We ran MACE-MPA-0 (machine-learned potential) on tetragonal CuAg2Co (space group P4mm) and found that its formation enthalpy is 0.2 eV atom⁻¹.

We ran GGA-PBEsol on monoclinic Ta2RbKO6 (space group C2/m) and found that its formation enthalpy is -2.7 eV atom⁻¹.

We ran GGA-PBE on ZrNiGeSi (space group Pm) (remark: doubtful: it includes the strain energy of another functional's geometry) and found that its formation enthalpy is -0.4 eV atom⁻¹.

We ran GGA-PBE on rhombohedral Ge5SiN8 (space group R-3m) (remark: doubtful: it includes the strain energy of another functional's geometry) and found that its formation enthalpy is -0.1 eV atom⁻¹.

We ran PBEsol+D3(BJ) on rock-salt SnAs (space group Fm-3m) (remark: doubtful: it includes the strain energy of another functional's geometry) and found that its formation enthalpy is -0.1 eV atom⁻¹.

We ran DFT-LDA on In5GaAl2P6As2 (space group Cm) and found that its formation enthalpy is -0.3 eV atom⁻¹.

When trigonal GaIn3Te2Se2 (space group P3m1) is calculated with optB86b-vdW (remark: doubtful: it includes the strain energy of another functional's geometry), the formation enthalpy is -0.4 eV atom⁻¹.

When hexagonal SnMn3 (space group P63/mmc) is calculated with DFT-LDA (remark: doubtful: it includes the strain energy of another functional's geometry), the formation enthalpy is 0.3 eV atom⁻¹.